[SevenNet-0 (machine-learned potential)] Ti2N2O [Cmc2_1, No. 36]: isotropic shear modulus μ (Hill approximation) = 24.06 GPa, Hill-averaged Young's modulus = 60.86 GPa, Poisson's ratio (Hill) = 0.265, longitudinal sound velocity v_l (polycrystalline) = 5.170 km s⁻¹, polycrystalline transverse sound velocity = 2.923 km s⁻¹, θ_D from elastic constants = 380.3 K